Computed values

Calculations on the recoil ejection of S from the surface of S/Mo(100) at a coverage of 5.1 atoms/nm² (outermost S atom with 5 S-Mo bonds to the surface, 7.471 eV recoil along the outward surface normal, 0.79 nm² cell, 0 K, single trajectory) with r2SCAN molecular dynamics yield a magnetic moment within the S's atomic spheres (at 96.02 fs) of 0.92 μB.